## tetragonal CuRu₄Ta₂Ti₃ (space group P4mm, tetragonal), ε_biax = +1.6% in the (001) plane, all other strains zero
DFT-PBEsol results
mean nearest-neighbour (NN) spacing: 2.671 Å
minimum first-shell distance around Ru: 2.644 Å
distance from Ru to its farthest first-shell neighbor: 3.427 Å

## hexagonal GeZrN₂ (space group P6̄m2, hexagonal)
DFT-PBEsol results
remark: doubtful
mean nearest-neighbour (NN) spacing: 2.274 Å

## cubic Lu₂Hf₂O₇ (lutetium hafnate) (space group Fd3̄m, cubic), in the unit cell of Lu₂Ti₂O₇
DFT-PBEsol results
mean nearest-neighbour (NN) spacing: 2.042 Å
average Hf-site bond length (6 nearest neighbors): 2.002 Å

## monoclinic ordered In₁.₅Al₁.₅N₂P (space group Cm, monoclinic), in the unit cell of Ga₃Al₃N₄P₂
DFT-PBEsol results
mean nearest-neighbour (NN) spacing: 1.979 Å
average distance from the In site to the atoms in its nearest-neighbour shell: 2.202 Å

## orthorhombic PtCo₂Si₆ (space group Immm, orthorhombic), in the unit cell of Co₂NiSi₆
DFT-PBEsol results
mean nearest-neighbour (NN) spacing: 2.267 Å
average Pt-site bond length (8 nearest neighbors): 2.407 Å

## orthorhombic ordered LiTa₀.₅Nb₀.₅O₃ (space group Amm2, orthorhombic), ε_biax = +1.5% in the (100) plane, all other strains zero
DFT-PBEsol results
mean nearest-neighbour (NN) spacing: 1.906 Å
minimum first-shell distance around Nb: 1.781 Å
distance from Nb to its farthest first-shell neighbor: 1.980 Å

## cubic Sr₆N₂BiAs (space group Fm3̄m, cubic), in the unit cell of Sr₆N₂BiSb
DFT-PBE results
mean nearest-neighbour (NN) spacing: 2.835 Å
average As-site bond length (12 nearest neighbors): 3.703 Å

## hexagonal AlNiMn (space group P6₃/mmc, hexagonal), uniaxially strained by +2% along [11̄00], zero transverse strain
DFT-PBE results
mean nearest-neighbour (NN) spacing: 2.459 Å
minimum first-shell distance around Ni: 2.405 Å
distance from Ni to its farthest first-shell neighbor: 2.767 Å

## PtTi₂S₃Se₃, ultrathin sheet
DFT-PBE results
mean nearest-neighbour (NN) spacing: 2.461 Å
separation of the outermost nuclei along the surface normal: 3.329 Å
cell parameter a: 3.558 Å
lattice parameter b: 17.77 Å
average Ti-site bond length (6 nearest neighbors): 2.513 Å

## cubic MgCAg₃ (space group Pm3̄m, cubic), in the unit cell of MgCNi₃
DFT-PBE results
mean nearest-neighbour (NN) spacing: 2.068 Å
average Ag-site bond length (2 nearest neighbors): 1.910 Å

## tetragonal ordered PbSn₀.₅Ge₀.₅F₄ (space group P4mm, tetragonal), in the unit cell of Ca₂SnGeF₈
r2SCAN+rVV10 results
mean nearest-neighbour (NN) spacing: 2.201 Å
average Pb-site bond length (13 nearest neighbors): 2.754 Å

## Sr2MgIrO6 (space group Fm-3m), +2% biaxial strain in the (111) plane, other dimensions held
DFT-PBE results
mean nearest-neighbour (NN) spacing: 2.141 Å
minimum first-shell distance around Sr: 2.815 Å
distance from Sr to its farthest first-shell neighbor: 2.870 Å

## ordered FeS₀.₅Te₀.₅, ultrathin sheet, in-plane uniaxial ε = +4.8%, ⊥ shortest lattice translation, other dimensions kept constant
DFT-PBEsol results
remark: doubtful
mean nearest-neighbour (NN) spacing: 2.207 Å
separation of the outermost nuclei along the surface normal: 3.199 Å
minimum first-shell distance around S: 2.125 Å
distance from S to its farthest first-shell neighbor: 2.148 Å

## HfIn3N4 (space group Pm-3m), on the lattice of HfTi3N4
DFT-PBEsol results
mean nearest-neighbour (NN) spacing: 2.149 Å
average In-site bond length (6 nearest neighbors): 2.149 Å

## wurtzite AlSb (space group P63mc), +2.4% biaxial strain in the (11-20) plane, other dimensions held
DFT-PBE results
mean nearest-neighbour (NN) spacing: 2.729 Å
minimum first-shell distance around Al: 2.729 Å
distance from Al to its farthest first-shell neighbor: 2.762 Å

## trigonal ordered W₀.₅Mo₀.₅Se₂ (space group P3̄m1, trigonal), uniaxially strained by -1.5% along [112̄0], zero transverse strain
PBE+D3(BJ) results
mean nearest-neighbour (NN) spacing: 2.524 Å
minimum first-shell distance around W: 2.528 Å
distance from W to its farthest first-shell neighbor: 2.537 Å

## trigonal Mn₂PBr (space group P3m1, trigonal), in the unit cell of Mn₂PI
DFT-PBEsol results
mean nearest-neighbour (NN) spacing: 2.392 Å
average Br-site bond length (4 nearest neighbors): 2.711 Å

## Hf2Au (space group I4/mmm), on the lattice of Hf2Cu
DFT-PBEsol results
mean nearest-neighbour (NN) spacing: 2.844 Å
average Au-site bond length (12 nearest neighbors): 2.942 Å

## monoclinic ordered Hf₁.₅Zr₁.₅O (space group C2, monoclinic), ε_biax = +2% in the (001) plane, all other strains zero
DFT-PBEsol results
mean nearest-neighbour (NN) spacing: 2.254 Å
minimum first-shell distance around O: 2.239 Å
distance from O to its farthest first-shell neighbor: 2.289 Å

## orthorhombic NiPtCoFe (space group Pmmm, orthorhombic), ε_biax = +2% in the (001) plane, all other strains zero
DFT-PBE results
mean nearest-neighbour (NN) spacing: 2.635 Å
minimum first-shell distance around Co: 2.635 Å
distance from Co to its farthest first-shell neighbor: 2.646 Å

## rhombohedral HgRh₂Ag₄Si (space group R3m, rhombohedral), in the unit cell of Li₄Rh₂HgSi
DFT (LDA) results
mean nearest-neighbour (NN) spacing: 2.463 Å
average distance from the Ag site to the atoms in its nearest-neighbour shell: 2.701 Å

## cubic perovskite rubidium copper trifluoride, in the unit cell of RbMnF₃
DFT (LDA) results
mean nearest-neighbour (NN) spacing: 2.241 Å
average Cu-site bond length (6 nearest neighbors): 2.069 Å

## wurtzite mercury(II) telluride (space group P6₃mc, hexagonal), in the unit cell of CdTe
DFT-PBEsol results
mean nearest-neighbour (NN) spacing: 2.814 Å
average Hg-site bond length (4 nearest neighbors): 2.816 Å

## trigonal ordered Hg₀.₂₅Cd₀.₇₅S₀.₅Se₀.₅ (space group P3m1, trigonal), in the unit cell of HgZn₃S₂Se₂
DFT-PBEsol results
mean nearest-neighbour (NN) spacing: 2.423 Å
average Cd-site bond length (4 nearest neighbors): 2.441 Å